DFT results

Ru(0001) surface with a 1/4 ML p(2×2) oxygen adlayer in hcp hollow sites, surface Ru atom (bonded to H and 9 Ru; 1.2 Å below the adsorbate-free surface's top heavy atom; one of 2 alike) beside intact adsorbed ZnEt2, at a coverage of 0.57/nm²; r2SCAN on r2SCAN+rVV10 geometries (remark: at best metastable, as a reacted form is lower); Bader charge of Ru (ground state) 0.03 e; Bader charge of Ru (with the core hole, counting its charge) -0.25 e